Simulation summary

perovskite-type Rh₃YB, on the lattice of LaRh3B
functional: DFT-PBEsol
mean nearest-neighbour (NN) spacing: 2.287 angstrom
avg. NN distance at the Y site (12 neighbors): 2.987 angstrom

trigonal AgRhCu₂ (P3m1), on the lattice of Ru2RhAg
functional: DFT-PBEsol
mean nearest-neighbour (NN) spacing: 2.620 angstrom
avg. NN distance at the Cu site (12 neighbors): 2.674 angstrom